Computed values

GGA-PBEsol run on monoclinic AlB3P3As (Pm) finished: θD from the mean sound velocity = 729.9 K
GGA-PBEsol run on orthorhombic HfWAu8 (Cmmm) finished: θD from the mean sound velocity = 199.8 K
rev-vdW-DF2 run on Ti2Pt (I4/mmm) finished: θD from the mean sound velocity = 357.2 K
r²SCAN run on trigonal CsTlZrF6 (P312) finished: θD from the mean sound velocity = 122.1 K
GGA-PBEsol run on tetragonal HfTiMnCo (P4mm) finished: θD from the mean sound velocity = 373.1 K
r²SCAN run on Cs2RbGaF6 (R-3) (remark: doubtful) finished: θD from the mean sound velocity = 238.6 K
GGA-PBEsol run on Ca2AuMg (P4/mmm) finished: θD from the mean sound velocity = 217.1 K
GGA-PBEsol run on tetragonal Zr2TiAu (P4/mmm) finished: θD from the mean sound velocity = 265.2 K
r²SCAN run on tetragonal NbIrAl2 (P4/mmm) finished: θD from the mean sound velocity = 445.6 K
GGA-PBEsol run on orthorhombic Sc2ZrSe4 (Cmmm) finished: θD from the mean sound velocity = 341.1 K
PET-MAD-S 1.6 (machine-learned potential) run on orthorhombic GaAlBAs3 (Imm2) finished: θD from the mean sound velocity = 423.1 K
PET-OMAD-S (machine-learned potential) run on orthorhombic ordered Sn0.2Ge0.6Si0.2 (Imm2) finished: θD from the mean sound velocity = 285.6 K
r²SCAN run on EuGe2-type CaSi2 finished: θD from the mean sound velocity = 475.2 K
PET-OMat-S (machine-learned potential) run on orthorhombic K2NaI2Br (Immm) finished: θD from the mean sound velocity = 138.7 K
PET-OMAD-S+D3(BJ) (machine-learned potential) run on orthorhombic InGaAlAs3 (C2221) finished: θD from the mean sound velocity = 285.8 K
GGA-PBEsol run on rhombohedral In2ScAl2N5 (R3m) finished: θD from the mean sound velocity = 494.5 K